compound & symmetry & method & surface energy σ [J/m^2] \\
\hline
La7YGa8O24(101) surface & Pm, no. 6 & r2SCAN & 1.38 \\
InAlF4(111) surface & Cc, no. 9 & r2SCAN & 0.40 \\